formula & space group & system & functional & result \\
\hline
WRh$_3$ & No. 194 & - & vdW-DF2 & DOS within ~0.4 eV of E$_F$ 0.736 states/eV per atom \\
Bi$_3$SbS$_3$Te$_3$ & No. 8 & $\mathrm{Cu_{i}}^{0}$ defect, 30-atom cell & r2SCAN+D3(BJ) & computed E$_{LUMO}$ − E$_{HOMO}$ 0.000 eV \\